Calculated properties

We ran N12 on a film with its surfaces parallel to the (11-20) planes of InGa₄Bi (about 7 Å thick) and found that its electron work function is 3.71 eV. We ran r2SCAN on the (101) surface plane of LaCoSb₂ (#129) (4.0 Å film) and found that its electron work function is 4.19 eV. We ran PBEsol on silver at a substitutional site (Ag_{Ru}) in hexagonal close-packed Ru (4.17% Ag) and found that its DOS near E_F (about ±0.4 eV) is 0.864 states/eV per atom. We ran LAK on Ba2Mg6Si3 (P-62m) and found that its DOS near E_F (about ±0.4 eV) is 0.338 states/eV per atom.